Computed values

A recoiling In atom in InGaAs2 (CuAu-ordered zinc blende structure, bonded to 4 As, 144-atom cell at 0 K, kicked along [1 0.68 -0.52], 62° from pointing at a bonded neighbour, on a line that passes 1.3 Å from the As atom 4.7 Å ahead) was studied in r2SCAN molecular dynamics (remark: not checked against measurements; from the kinematics of one head-on collision with a free atom), where its minimum H ion energy to give the threshold recoil (for any lasting damage) equals 301 eV, its minimum He ion energy to give the threshold recoil (for any lasting damage) equals 79.9 eV, its minimum B ion energy to give the threshold recoil (for any lasting damage) equals 33.1 eV, its minimum F ion energy to give the threshold recoil (for any lasting damage) equals 21.3 eV, its minimum Ar ion energy to give the threshold recoil (for any lasting damage) equals 13.6 eV and its minimum As ion energy to give the threshold recoil (for any lasting damage) equals 10.9 eV.
The O recoil in MgO in Fm-3m, cubic (6-fold coordinated by Mg, 184 atoms in the cell, 0 K, knock-on direction ≈3° from [211] and 33° from an outward bond vector, Mg atom 1.8 Å ahead and 1.1 Å off that line) was studied in r2SCAN molecular dynamics (remark: this method missed its lab check in oxides; from the kinematics of one head-on collision with a free atom), where its minimum H ion energy to give the threshold recoil (for any lasting damage) equals 184 eV, its minimum He ion energy to give the threshold recoil (for any lasting damage) equals 64.0 eV, its minimum B ion energy to give the threshold recoil (for any lasting damage) equals 42.6 eV, its minimum F ion energy to give the threshold recoil (for any lasting damage) equals 41.3 eV, its minimum Ar ion energy to give the threshold recoil (for any lasting damage) equals 50.2 eV and its minimum As ion energy to give the threshold recoil (for any lasting damage) equals 70.7 eV.